crystal & case & method & remark & result \\
\hline
freestanding Hf0.5Zr0.5O2 membrane with (010) faces and 6 cation layers, derived from the monoclinic P21/c polymorph & Hf/Zr alternating plane by plane, after adsorption of 2 H2O per side per 27 Å² cell & r2SCAN on r2SCAN+rVV10 geometries & not checked against measurements & excess energy over the bulk monoclinic (P21/c) polymorph and free H2O molecules at 0 K -55.6 meV per cation \\
Pca2_1 ZrO2 (100) slab in vacuum (6 cation layers) & c-axis polarization, 3 H2O added to each side of the slab, in-plane cell area 26 Å² & PBEsol on r2SCAN+rVV10 geometries & not checked against measurements & excess energy over the bulk monoclinic (P21/c) polymorph and free H2O molecules at 0 K -94.6 meV per cation; relative energy of the parent bulk polymorph, referenced to bulk monoclinic P21/c 52.3 meV per cation \\
Pca2_1 HfO2 (100) slab in vacuum (6 cation layers) & c-axis polarization, 1 H2O added to each side of the slab, in-plane cell area 25 Å² & r2SCAN+rVV10 & not checked against measurements & excess energy over the bulk monoclinic (P21/c) polymorph and free H2O molecules at 0 K 201.7 meV per cation; relative energy of the parent bulk polymorph, referenced to bulk monoclinic P21/c 44.8 meV per cation \\